Calculated properties

ZrO2(-111) (monoclinic, clean surface), surface Zr atom (bonded to 7 O; 1.4 Å below the adsorbate-free surface's top heavy atom) beside reacted ClF3 (split into ClF (on O and Zr) and 2 × F (on Zr)), coverage 0.75 per nm²
functional: r2SCAN+rVV10
remark: other products may be lower
minimum bond distance r_min(Zr–O): 2.08 Å
longest Zr–O bond length: 2.43 Å